Crystal & Symmetry & System & Functional & Average volume per atom [A^3/atom] \\
\hline
tetragonal RhPt$_2$Mg$_3$ & P4/mmm & - & HSE & 15.1 \\
orthorhombic CoCu$_5$ & Cmmm & - & r²SCAN & 11.5 \\
cubic Y$_4$As$_3$N & Pm$\bar{3}$m & - & HSE & 22.3 \\
zinc-blende MgSe & - & +1.5% biaxial strain in the (111) plane & PET-MAD-S 1.6 (machine-learned potential) & 26.9 \\